First-principles data

Task: estimate the DFT-r2SCAN result for monoclinic Co5FeMn2Hf4 in No. 12.
Answer: net magnetization 1.00 μ_B/atom

Task: estimate the DFT (LDA) result for monoclinic SnAlZr10Sb4 in No. 5.
Answer: D(E) averaged from about 0.4 eV below to about 0.4 eV above E_F 0.760 states/eV per atom

Q: What does DFT-HSE06 give for a Sn_La⁰ center in tetragonal SnLaSe in No. 129 (24 atoms per supercell, pure elements as reference) (remark: doubtful: it includes the strain energy of another functional's geometry)?
A: The energy of formation is 4.57 eV.

Task: estimate the SevenNet-l3i5 (machine-learned potential) result for the (100) surface of VCoPtPd in I-4m2 (5.6 Å film).
Answer: E_surf 1.98 J/m²

Task: estimate the DFT (LDA) result for tetragonal Sr4SbP2 in No. 122.
Answer: D(E) averaged from about 0.4 eV below to about 0.4 eV above E_F 0.793 states/eV per atom

Task: estimate the DFT-PBEsol result for a Cr_In⁰ center in hexagonal ordered Cr2In0.5Al0.5C in No. 187 (supercell size: 32 atoms) (remark: doubtful).
Answer: mean radial shift ⟨Δr⟩ of the defect's first neighbours (negative if inward) -0.015 Å and maximum host-atom displacement Δr_max 0.034 Å

Task: estimate the SG4 result for MgHfPtZn in F-43m.
Answer: D(E) averaged from about 0.4 eV below to about 0.4 eV above E_F 0.410 states/eV per atom

Task: estimate the DFT-r2SCAN result for an I_Se center in tetragonal GaAuSe2 in No. 84 (substitution level 1/16).
Answer: computed maximum gap around the Fermi energy 1.867 eV and computed energy separation between the highest filled and lowest empty states 0.163 eV